Simulation summary

HfWAlC (space group P-6m2) by PBEsol -> stiffness matrix element C33 300.1 GPa, stiffness matrix element C44 134.7 GPa, Poisson's ratio (Hill) 0.234, vL (polycrystal) 5.426 km/s, aggregate shear-wave velocity VS 3.196 km/s, Debye temperature derived from elastic moduli 433.0 K